Simulation summary

Ni3K4O6 in P1, triclinic / r2SCAN+U / density: 3.37 g/cm³ / energy above competing phases: 1 meV/atom
Ba3Nb2O18P4 in P-1, triclinic / r2SCAN+rVV10 / density: 4.18 g/cm³ / energy above competing phases: 5 meV/atom / cohesive energy: 6.13 eV/atom
NiHf2 in I4/mcm, tetragonal / r²SCAN / density: 12.98 g/cm³ / energy above competing phases: 13 meV/atom / cohesive energy: 6.11 eV/atom / states at Fermi level: 0.65 per eV per atom
TmGaS3 in Ama2 / r2SCAN+rVV10 / density: 4.52 g/cm³ / energy above competing phases: 40 meV/atom